Formula; Space group; Method; Remark; Result
S5SnTeW2; #8; LDA; doubtful: it includes the strain energy of another functional's geometry; E_f -0.5 eV atom⁻¹
CoNiSi2; #4; r²SCAN; -; "volumetric mass density 6.706 g/cm3; avg. NN distance r_NN 2.312 angstrom; lattice parameter along the a axis 4.410 angstrom; cell length b 4.416 angstrom; unit cell dimension c 4.420 angstrom; interaxial angle β in the conventional cell 90.25 degrees"
Cs2LiInI4; P2/m; r2SCAN+rVV10; -; effective mass of electrons 0.54 m_e
CaNZn; #131; GGA-PBEsol; -; "N(E) within ~0.2 eV of E_F 0.417 states/eV per atom; Hill shear modulus 46.49 GPa; E_Hill 116.6 GPa; C11 171.1 GPa; C12 62.40 GPa; C13 39.81 GPa"
AlGaInN5Sc2; #8; HSE06; doubtful: it includes the strain energy of another functional's geometry; excess enthalpy over a mechanical mixture of C2/m Sc2InAl2N5 and C2/m Sc2InGa2N5 1.778 meV atom⁻¹
InO2Sc; #12; r²SCAN; -; "volumetric mass density 5.220 g/cm3; avg. NN distance r_NN 2.091 angstrom; mean In–neighbor distance (6 nearest neighbors) 2.210 angstrom"
GeInTe; #166; LDA; -; volume per atom 30 Å3/atom
AgAl2Zr; #123; SCAN; -; "N(E) within ~0.2 eV of E_F 0.373 states/eV per atom; average Fermi velocity 6.064 10⁵ m/s"